DFT results

formula	system	functional	remark	l = 0 component of the spin population in the atom's PAW augmentation sphere [electrons]	p-electron spin moment of the atom within its PAW sphere [electrons]
amorphous InGaZnO4	O atom (neighbours Ga at 1.96 Å (which has 3 O), Ga at 2.04 Å (5 O), In at 2.16 Å (5 O), Zn at 2.32 Å (5 O), Zn at 2.47 Å (4 O); 2.73 Å from the defect) at an O vacancy holding one H (charge 0; as H on metal; the missing O was bonded to 3 In and 1 Zn; nearest metals Zn at 1.8 Å, In at 2.2 Å, In at 2.4 Å, In at 2.6 Å and Zn at 3.0 Å)	LAK on r²SCAN geometries	a learned potential made the glass; it may ionize in a larger cell; this form is never the stable one in HSE06	0.009	0.049